Simulation summary

monoclinic ZrO2 [P21/c], -0.75% biaxial strain in the (001) plane by MACE-MPA-0 (machine-learned potential) => E_strained − E_unstrained 1.438 meV atom⁻¹, half-trace of the in-plane stress tensor (compression negative) -2.539 GPa
PrFe2Ge2 [I4/mmm, #139], +1.12% shear deformation between [100] and [001] by MACE-MPA-0 (machine-learned potential) (remark: doubtful: it relaxed to a cell whose proportions differ from the given one's by over 8%) => E_strained − E_unstrained 0.437 meV atom⁻¹, τ 0.753 GPa
ScTlS2 [P6_3/mmc, #194], biaxially strained by +2% in the (10-10) plane, cell otherwise fixed by r2SCAN => E_strained − E_unstrained 7.460 meV atom⁻¹, half-trace of the in-plane stress tensor (compression negative) 2.459 GPa
Mo2As2O [R-3m], +3% uniaxial strain along [0001] by PET-MAD-S 1.6 (machine-learned potential) => E_strained − E_unstrained 7.856 meV atom⁻¹, uniaxial stress (+ tensile, − compressive) 3.719 GPa
LaI2, sheet, +1.6% biaxial strain in its plane by MACE-MPA-0 (machine-learned potential) => E_strained − E_unstrained 4.790 meV atom⁻¹, avg. in-plane σ2D (tension > 0) 0.890 N/m
In5P3As2 [R3m, #160], +1.5% strain applied along the [0001] axis by PBEsol+D3 => E_strained − E_unstrained 1.831 meV atom⁻¹, uniaxial stress (+ tensile, − compressive) 1.477 GPa
Zn4S3Se [P3m1, #156], +1.2% shear deformation between [0001] and [1-100] by PET-OMAD-S (machine-learned potential) => E_strained − E_unstrained 0.237 meV atom⁻¹, τ 0.321 GPa
La3Re2O10 [C2/m, #12], -1.5% isotropic strain within the (001) plane by SevenNet-l3i5 (machine-learned potential) => E_strained − E_unstrained 2.900 meV atom⁻¹, half-trace of the in-plane stress tensor (compression negative) -2.280 GPa
monoclinic In2Ge2O7, +1.5% isotropic strain within the (001) plane by PBEsol => E_strained − E_unstrained 2.973 meV atom⁻¹, half-trace of the in-plane stress tensor (compression negative) 2.609 GPa
MgZn4O5 [R-3m, #166], biaxially strained by -1.5% in the (0001) plane, cell otherwise fixed by PBEsol => E_strained − E_unstrained 6.392 meV atom⁻¹, half-trace of the in-plane stress tensor (compression negative) -6.841 GPa
BN [P-6m2], -1.5% uniaxial strain along [11-20] by LDA => E_strained − E_unstrained 5.397 meV atom⁻¹, uniaxial stress (+ tensile, − compressive) -13.35 GPa
SnSi5C6 [P3m1, #156], [0001] axis strained by +2%, remaining dimensions unchanged by PET-OMat-S (machine-learned potential) => E_strained − E_unstrained 6.503 meV atom⁻¹, uniaxial stress (+ tensile, − compressive) 8.449 GPa
WCrB8 [C2/m], +2.4% biaxial strain in the (001) plane by MACE-MPA-0 (machine-learned potential) => E_strained − E_unstrained 17.08 meV atom⁻¹, half-trace of the in-plane stress tensor (compression negative) 13.59 GPa
Al2PAs [R3m, #160], biaxially strained by +2.4% in the (0001) plane, cell otherwise fixed by GFN1-xTB (tight binding) => E_strained − E_unstrained 12.03 meV atom⁻¹, half-trace of the in-plane stress tensor (compression negative) 3.512 GPa
ZrBeSi [P6_3/mmc, #194], biaxially strained by +1.5% in the (10-10) plane, cell otherwise fixed by PBEsol => E_strained − E_unstrained 6.632 meV atom⁻¹, half-trace of the in-plane stress tensor (compression negative) 4.925 GPa
zinc blende CdTe, -3% isotropic strain within the (001) plane by SevenNet-0 (machine-learned potential) => E_strained − E_unstrained 6.304 meV atom⁻¹, half-trace of the in-plane stress tensor (compression negative) -0.902 GPa
Cu6SnSb [Pmm2, #25], [001] axis strained by +3%, remaining dimensions unchanged by PBE (remark: doubtful) => E_strained − E_unstrained 4.529 meV atom⁻¹
GaAl3O6 [R3, #146], +1.8% shear deformation between [11-20] and [0001] by PBEsol => E_strained − E_unstrained 1.091 meV atom⁻¹, τ 2.190 GPa
Ti3CuAl2 [P2/m, #10], +6.75% shear deformation between [001] and [010] by PET-OMat-S (machine-learned potential) => E_strained − E_unstrained 12.10 meV atom⁻¹, τ 3.746 GPa
YLuO3 [R3c], -1.5% uniaxial strain along [11-20] by PBE0 (remark: doubtful: it includes the strain energy of another functional's geometry) => E_strained − E_unstrained 3.084 meV atom⁻¹
Ag3AuCu2Sn2 [Pm], +1.5% biaxial strain in the (010) plane by PBEsol (remark: doubtful) => E_strained − E_unstrained 2.021 meV atom⁻¹
PbVCO [P3m1, #156], +2.25% shear deformation between [1-100] and [0001] by MACE-MPA-0 (machine-learned potential) => E_strained − E_unstrained 0.131 meV atom⁻¹, τ 0.094 GPa
Cd2MgSe3 [P3m1, #156], +4.5% strain applied along the [1-100] axis by LDA (VWN) (remark: doubtful: it includes the strain energy of another functional's geometry) => E_strained − E_unstrained 11.93 meV atom⁻¹
Na2SO [P31m, #157], +1% isotropic strain within the (0001) plane by MACE-MPA-0 (machine-learned potential) => E_strained − E_unstrained 0.779 meV atom⁻¹, half-trace of the in-plane stress tensor (compression negative) 0.682 GPa